Computed values

With B3LYP-D4/C-PCM with 12 explicit outer waters, we obtain for [NbOF₂(OH)₃]²⁻ in aqueous solution (octahedral, spin multiplicity 1) an av. Nb–F bond distance of 2.138 Å, a mean Nb–oxo bond distance of 1.755 Å, a mean Nb–O(hydroxo) distance of 2.010 Å, a number of solute–outer water hydrogen bonds with the solute as donor of 3 and a number of H-bonds accepted from outer-shell waters of 9.
Calculations on aqueous [NbOF2(OH)2(H2O)]⁻ (octahedral, singlet) with B3LYP-D4/C-PCM with 12 explicit outer waters yield an av. Nb–F bond distance of 2.006 Å, a mean Nb–oxo bond distance of 1.750 Å, a mean Nb–O(hydroxo) distance of 1.982 Å, an average Nb–OH₂ bond length of 2.370 Å, a number of solute–outer water hydrogen bonds with the solute as donor of 4 and a number of H-bonds accepted from outer-shell waters of 6.
Calculations on [NbOF₃(OH)₂]²⁻ in aqueous solution (octahedral, spin multiplicity 1) with B3LYP-D4/C-PCM with 12 explicit outer waters yield an av. Nb–F bond distance of 2.068 Å, a mean Nb–oxo bond distance of 1.767 Å, a mean Nb–O(hydroxo) distance of 1.977 Å, a number of solute–outer water hydrogen bonds with the solute as donor of 2 and a number of H-bonds accepted from outer-shell waters of 9.